| Formula | Case | Theory | Remark | Excess specific resistance relative to the clean boundary [fΩ m²] | AR [fΩ m²] | Mean electron reflection probability [%] | Areal Landauer conductance [×10¹⁵ S/m²] |
|---|---|---|---|---|---|---|---|
| S-doped (21-31) twin boundary in hcp Ru | interstitial, 1.07 solute atoms per nm² | LAK + Landauer transport | the same calculation in r2SCAN missed its lab check on pure metals' clean boundaries; may not be converged | -0.014 | 0.764 | 53.7 | 0.7034 |
| Ru at the Σ9 (114)[1-10] symmetric tilt grain boundary in fcc Cu | substituting for Cu, 3.69 solute atoms per nm² | PBEsol + Landauer transport | the same calculation in r2SCAN missed its lab check on pure metals' clean boundaries; a lower structure may exist; may not be converged | 0.268 | 0.385 | 30.4 | 0.7900 |
| S at the Σ9 (114)[1-10] symmetric tilt grain boundary in fcc Rh | substituting for Rh, 0.82 solute atoms per nm² | r2SCAN + Landauer transport | this method missed its lab check on pure metals' clean boundaries; may not be converged | 0.049 | 0.458 | 52.1 | 1.137 |
| Ni at the Σ9 (221)[1-10] symmetric tilt grain boundary in bcc Mo | substituting for Mo, 3.36 solute atoms per nm² | LAK + Landauer transport | the same calculation in r2SCAN missed its lab check on pure metals' clean boundaries; may not be converged | 0.073 | 1.02 | 53.9 | 0.5298 |
| W_Al substitution at the Σ5 (310)[001] STGB in Cu3Au-type Al3Sc | 0.95 solute atoms per nm² | PBEsol + Landauer transport | the same calculation in r2SCAN missed its lab check on pure metals' clean boundaries; may not be converged | 0.11 | 1.87 | 52.0 | 0.2789 |
| Mg at the Σ3 (112)[1-10] symmetric tilt grain boundary (coherent twin) in bcc W | substituting for W, 2.71 solute atoms per nm² | r2SCAN + Landauer transport | this method missed its lab check on pure metals' clean boundaries; the functionals differ widely on the added resistance; may not be converged | 0.448 | 1.44 | 54.7 | 0.3792 |
| oxygen at a Σ5 (001) twist grain boundary in face-centered cubic iridium | substituting for Ir, 2.71 solute atoms per nm² | LAK + Landauer transport | the same calculation in r2SCAN missed its lab check on pure metals' clean boundaries; may not be converged | 0.223 | 0.847 | 62.8 | 0.7415 |
| Co_Al at the Σ5(210)[001] STGB in NiAl (CsCl structure) | 1.36 solute atoms per nm² | PBEsol + Landauer transport | the same calculation in r2SCAN missed its lab check on pure metals' clean boundaries; what a magnetic solute adds depends strongly on the functional; the functionals differ on the solute's moment; may not be converged | 0.109 | 0.892 | 47.7 | 0.5349 |
| Mn occupying Si sites at the (101) twin plane in C54 TiSi2 | 1.24 solute atoms per nm², with a the shortest axis and c the longest | LDA + Landauer transport | the same calculation in r2SCAN missed its lab check on pure metals' clean boundaries; what a magnetic solute adds depends strongly on the functional; may not be converged | 0.202 | 1.18 | 43.1 | 0.3653 |
| Mn on the Ni site at the (101) twin boundary in MnP-type NiSi | 1.98 solute atoms per nm² | LDA + Landauer transport | the same calculation in r2SCAN missed its lab check on pure metals' clean boundaries; a lower structure may exist; the solute hardly binds there; the solute's site lies off the boundary plane; the functionals differ widely on the added resistance; what a magnetic solute adds depends strongly on the functional; may not be converged | 0.28 | 1.86 | 54.2 | 0.2909 |
| W_Ru at the Σ7 (321)[-111] STGB in CsCl-type RuAl | 1.0 solute atoms per nm² | r2SCAN + Landauer transport | this method missed its lab check on pure metals' clean boundaries; may not be converged | -0.010 | 1.10 | 60.2 | 0.5446 |